{"formula": "Na2PdP2", "sg": "Cmcm", "case": "no spin", "xc": "r2SCAN+rVV10", "crystal density [g/cm³]": 3.36, "cohesive energy per atom [eV/atom]": 3.14, "electronic DOS g(E_F) [per eV per atom]": 0.416}
{"formula": "AlBe2LiS4", "sg": "Pc, #7", "xc": "DFT-r2SCAN", "crystal density [g/cm³]": 2.23, "energy relative to competing phases [meV atom⁻¹]": 38, "cohesive energy per atom [eV/atom]": 4.38}
{"formula": "Hf3TiNi4Ge4", "sg": "Pm", "xc": "DFT-r2SCAN", "crystal density [g/cm³]": 10.37, "energy relative to competing phases [meV atom⁻¹]": 44, "cohesive energy per atom [eV/atom]": 5.57, "electronic DOS g(E_F) [per eV per atom]": 0.12}
{"formula": "Li5Pd4Pt", "sg": "R-3m, #166", "xc": "DFT-r2SCAN", "crystal density [g/cm³]": 7.96, "energy relative to competing phases [meV atom⁻¹]": 4, "cohesive energy per atom [eV/atom]": 3.45, "electronic DOS g(E_F) [per eV per atom]": 0.28}
{"formula": "AgAlIn2O5", "sg": "P-6m2, #187", "xc": "DFT-r2SCAN", "crystal density [g/cm³]": 6.53, "energy relative to competing phases [meV atom⁻¹]": 30, "cohesive energy per atom [eV/atom]": 4.80}
{"formula": "iron diboride (FeB2)", "sg": "Pmmn, #59", "xc": "DFT-r2SCAN", "crystal density [g/cm³]": 5.64, "energy relative to competing phases [meV atom⁻¹]": 64, "electronic DOS g(E_F) [per eV per atom]": 0.18}
{"formula": "Ag4Cs7", "sg": "P-3m1, #164", "xc": "DFT-r2SCAN", "crystal density [g/cm³]": 2.48, "cohesive energy per atom [eV/atom]": 1.41}
{"formula": "Sc2Se4Sn", "sg": "Pnma, #62", "xc": "r2SCAN+rVV10", "crystal density [g/cm³]": 5.14, "energy relative to competing phases [meV atom⁻¹]": 33, "cohesive energy per atom [eV/atom]": 4.76}
{"formula": "Al2Be3Pt", "sg": "R3m, #160", "xc": "DFT-r2SCAN", "crystal density [g/cm³]": 6.72, "energy relative to competing phases [meV atom⁻¹]": 244, "cohesive energy per atom [eV/atom]": 4.29, "electronic DOS g(E_F) [per eV per atom]": 0.21}
{"formula": "Al4C4CaMg", "sg": "P-3m1, #164", "xc": "DFT-r2SCAN", "crystal density [g/cm³]": 3.01, "energy relative to competing phases [meV atom⁻¹]": 5, "cohesive energy per atom [eV/atom]": 5.13}
{"formula": "Bi2F11NO", "sg": "P1, #1", "xc": "r2SCAN+rVV10", "crystal density [g/cm³]": 5.29, "energy relative to competing phases [meV atom⁻¹]": 2, "cohesive energy per atom [eV/atom]": 3.24}
{"formula": "F4LiNaOTi", "sg": "Pnma, #62", "xc": "r2SCAN+rVV10", "crystal density [g/cm³]": 2.73, "cohesive energy per atom [eV/atom]": 5.09}
{"formula": "Ni3Sb4Th3", "sg": "I-43d, #220", "xc": "DFT-r2SCAN", "crystal density [g/cm³]": 10.15, "energy relative to competing phases [meV atom⁻¹]": -184, "cohesive energy per atom [eV/atom]": 5.20}
{"formula": "Cu2O5Sr2", "sg": "Pnma, #62", "xc": "r2SCAN+U", "crystal density [g/cm³]": 4.82, "energy relative to competing phases [meV atom⁻¹]": 68}
{"formula": "O20P4TaV3", "sg": "I4, #79", "xc": "r2SCAN+U", "crystal density [g/cm³]": 4.03}
{"formula": "AsCsSe4Sr", "sg": "P2_1, #4", "xc": "r2SCAN+rVV10", "crystal density [g/cm³]": 4.42, "energy relative to competing phases [meV atom⁻¹]": -5, "cohesive energy per atom [eV/atom]": 3.50}
{"formula": "Al4Ge3O12", "sg": "C2/m", "xc": "DFT-r2SCAN", "crystal density [g/cm³]": 4.68, "energy relative to competing phases [meV atom⁻¹]": 22, "cohesive energy per atom [eV/atom]": 5.75}
{"formula": "AsPaSe", "sg": "P4/nmm, #129", "xc": "DFT-PBEsol", "crystal density [g/cm³]": 9.96, "energy relative to competing phases [meV atom⁻¹]": 0, "electronic DOS g(E_F) [per eV per atom]": 1.49}
{"formula": "Cu2O11Ta4", "sg": "C2/c, #15", "xc": "DFT-r2SCAN", "crystal density [g/cm³]": 8.16, "energy relative to competing phases [meV atom⁻¹]": 33, "cohesive energy per atom [eV/atom]": 6.77}
{"formula": "KHg2", "sg": "Imma", "xc": "DFT-PBEsol", "crystal density [g/cm³]": 8.13, "electronic DOS g(E_F) [per eV per atom]": 0.55, "experimental value": "density = 7.95 g/cm³ (α, KHg2 type, orthorhombic)"}
{"formula": "MgAl2Se4", "sg": "I-4", "xc": "r2SCAN+rVV10", "crystal density [g/cm³]": 3.72, "energy relative to competing phases [meV atom⁻¹]": -20, "cohesive energy per atom [eV/atom]": 4.03}
{"formula": "Lu2Sc2C3", "sg": "I213", "xc": "DFT-r2SCAN", "crystal density [g/cm³]": 7.70, "energy relative to competing phases [meV atom⁻¹]": 16, "cohesive energy per atom [eV/atom]": 6.21}
{"formula": "HfMgNi4", "sg": "F-43m, #216", "xc": "DFT-r2SCAN", "crystal density [g/cm³]": 9.34, "energy relative to competing phases [meV atom⁻¹]": 2, "cohesive energy per atom [eV/atom]": 4.83, "electronic DOS g(E_F) [per eV per atom]": 0.67}
{"formula": "GeSiS4", "sg": "I-4", "xc": "r2SCAN+rVV10", "crystal density [g/cm³]": 2.81, "energy relative to competing phases [meV atom⁻¹]": -1, "cohesive energy per atom [eV/atom]": 4.11}
{"formula": "CaCs2Te2", "sg": "Cmc2_1, #36", "xc": "r2SCAN+rVV10", "crystal density [g/cm³]": 3.83, "energy relative to competing phases [meV atom⁻¹]": 77, "cohesive energy per atom [eV/atom]": 3.21}
{"formula": "BeGe2Mg2Ni", "sg": "P-4m2, #115", "xc": "DFT-r2SCAN", "crystal density [g/cm³]": 4.72, "energy relative to competing phases [meV atom⁻¹]": 96, "electronic DOS g(E_F) [per eV per atom]": 0.31}
{"formula": "Cu3Ga6Y2Zn8", "sg": "R-3m, #166", "xc": "DFT-PBEsol", "crystal density [g/cm³]": 7.53, "electronic DOS g(E_F) [per eV per atom]": 0.21}
{"formula": "FeRhO2(OH)2", "sg": "R3m", "xc": "r2SCAN+rVV10", "crystal density [g/cm³]": 5.07, "energy relative to competing phases [meV atom⁻¹]": 71, "cohesive energy per atom [eV/atom]": 4.55}
{"formula": "HfTaSi", "sg": "P4/nmm", "xc": "DFT-r2SCAN", "crystal density [g/cm³]": 12.11, "energy relative to competing phases [meV atom⁻¹]": 45, "cohesive energy per atom [eV/atom]": 7.03, "electronic DOS g(E_F) [per eV per atom]": 0.35}
{"formula": "N12Ta4Ti7", "sg": "C2/m, #12", "xc": "DFT-r2SCAN", "crystal density [g/cm³]": 8.73, "cohesive energy per atom [eV/atom]": 6.98, "electronic DOS g(E_F) [per eV per atom]": 0.292}
{"formula": "MgMnF4", "sg": "P21/c", "xc": "r2SCAN+U", "crystal density [g/cm³]": 3.59, "energy relative to competing phases [meV atom⁻¹]": 7}
{"formula": "AlB2-type tantalum diboride", "xc": "DFT-r2SCAN", "crystal density [g/cm³]": 12.30, "energy relative to competing phases [meV atom⁻¹]": 66, "cohesive energy per atom [eV/atom]": 7.42, "electronic DOS g(E_F) [per eV per atom]": 0.31, "experimental value": "density = 12.58 g/cm³, cohesive energy = 502.9 kcal/mol, or 7.269 eV per atom (derived from the formation enthalpy)"}